First-principles data

## monoclinic ZrO2 (P21/c), Nb on Zr's site next to a vacancy of O, charge -2, spin 1/2, on the O site with 4 Zr at a mean 2.21 Å, about C1 symmetry, nucleus: Zr with 7 O at 2.05 to 2.28 Å, 3.47 Å from the atom with the most spin
DD-PBE0 on HSE06 geometries results
remark: hardly checked against measurements for such a metal; the isotropic part lacks core polarization
⁹¹Zr anisotropic hyperfine coupling constant b (A∥ = a + 2b): 0.50 MHz